DFT results

At the SevenNet-l3i5+D3(BJ) (machine-learned potential) level, the point defect N_O (site 1 of 3) in huntite-type TmAl₃B₄O₁₂ (1-in-24 replacement) shows a substitution energy of 5.4 eV.
According to SevenNet-0 (machine-learned potential), the neutral point defect Va_F (next to 2 Y) in NaLiY₂F₈ [Cmcm, #63] (24-site supercell, all Δμ = 0 relative to the elemental phases) has a defect formation energy of 6.3 eV.
At the DFT-LDA level, ScAlSe₂Te [Imm2, #44] shows an atomic volume of 24 Å3/atom.
According to PET-OMAD-S (machine-learned potential), Al₅P₂As₂Sb [Cm, #8] has a Hill shear modulus of 35.66 GPa, a Young's modulus (Voigt–Reuss–Hill average) of 91.23 GPa, a ν (Hill average) of 0.279, an empirically estimated Vickers hardness of 5.385 GPa, a longitudinal sound speed in the polycrystalline material of 5.854 km s⁻¹ and a polycrystalline shear wave velocity of 3.241 km s⁻¹.